First-principles data

optB88-vdW//r²SCAN+rVV10 run on bare TiN(100), reaction GaMe3 → GaMe2* + Me* (GaMe3 = trimethylgallium), 1.16 nm² cell (remark: r2SCAN+rVV10 missed its lab check on barriers; the saddle may be that of another motion) finished: ΔE‡ (from the adsorbed state) = 1.26 eV, ΔETS (vs. separated reactants) = -0.06 eV
RPBE//r²SCAN+rVV10 run on amorphous SiO2 with 4.1×10¹⁴ OH/cm², reaction O-SiH2I* + H2O → O-SiH2(OH)* + HI (co-reactant's ligand exchange; following O-H* + SiH2I2 → O-SiH2I* + HI; the grafted Si is bonded to one O of the surface), 1.45 nm² cell (remark: r2SCAN+rVV10 missed its lab check on barriers; one patch of a glass that a learned potential made) finished: transition-state energy relative to the adsorbed state = 0.70 eV, relative energy of the transition state (zero = separated reactants) = 0.47 eV, reverse reaction barrier relative to the adsorbed product state = 0.81 eV